| Crystal | Method | Remark | Relative energy of the lower-edge step site (terrace = 0) [eV] |
|---|---|---|---|
| single Rh adatom at an A-type step on Rh(111) with Al in every other edge site | r2SCAN+rVV10 | the slab's magnetism may be an artefact; the added element's arrangement is assumed | -1.347 |
| a single Co adatom at a B step (with a triangular microfacet) of Cu(111) | r2SCAN+rVV10 | - | -0.771 |
| single Mo atom adsorbed at an A-type, square-microfaceted step of Ru(0001) | DFT (PBEsol) | - | -1.183 |
| single Ir adatom at an A-type step on Ir(111) with Ta in every other edge site | DFT (PBEsol) | the added element's arrangement is assumed | -1.920 |
| one adsorbed Al atom at a B-type step (triangular microfacet) of Al(111) with an alternating Al–In step edge | r2SCAN+rVV10 | the adatom is metastable, as it's lower once it enters or rearranges the surface; the added element's arrangement is assumed | -0.594 |
| a single Mo adatom at a close-packed step, with Ta in every second site of its edge, of Mo(110) | DFT (PBEsol) | the added element's arrangement is assumed | -0.772 |
| one adsorbed Ni atom at an A-type step (square, {100}-like step face) on Ni(111) | r2SCAN+rVV10 | - | -1.018 |
| Cu adatom at a close-packed W(110) step | DFT (PBEsol) | - | -0.504 |
| Cu adatom at a close-packed Ta(110) step | RPBE | - | -0.265 |